Computed values

r2SCAN shifted to the HSE06 gap gives magnesium cadmium zinc oxide (Mg30CdZnO32) (P4/mmm) a photon energy at which the direct absorption coefficient reaches 1 μm⁻¹ of 6.11 eV, a calculated offset of the absorption onset above the band gap of 0.80 eV, a photon energy at which the direct absorption coefficient reaches 10 μm⁻¹ of 6.59 eV, an α_direct at λ = 589 nm of 0.00 per μm and a theoretical maximum power conversion efficiency of a 0.5 μm thick solar cell from direct absorption of 0.0 %. r2SCAN shifted to the HSE06 gap predicts that lanthanum copper fluoride (LaCuF6) (R-3) has a photon energy at which the direct absorption coefficient reaches 1 μm⁻¹ of 4.28 eV, a calculated offset of the absorption onset above the band gap of 0.01 eV, a photon energy at which the direct absorption coefficient reaches 10 μm⁻¹ of 4.35 eV, an α_direct at λ = 589 nm of 0.00 per μm and a theoretical maximum power conversion efficiency of a 0.5 μm thick solar cell from direct absorption of 0.0 %. r2SCAN shifted to the HSE06 gap gives bismuth gallium oxide (BiGaO3) (Pmc2_1) a photon energy at which the direct absorption coefficient reaches 1 μm⁻¹ of 3.96 eV, a calculated offset of the absorption onset above the band gap of 0.30 eV, a photon energy at which the direct absorption coefficient reaches 10 μm⁻¹ of 4.72 eV, an α_direct at λ = 589 nm of 0.00 per μm and a theoretical maximum power conversion efficiency of a 0.5 μm thick solar cell from direct absorption of 0.0 %. r2SCAN shifted to the HSE06 gap gives Na2HPO4·H2O (P-1) a photon energy at which the direct absorption coefficient reaches 1 μm⁻¹ of 7.66 eV, a calculated offset of the absorption onset above the band gap of 0.83 eV, a photon energy at which the direct absorption coefficient reaches 10 μm⁻¹ of 8.50 eV, an α_direct at λ = 589 nm of 0.00 per μm and a theoretical maximum power conversion efficiency of a 0.5 μm thick solar cell from direct absorption of 0.0 %.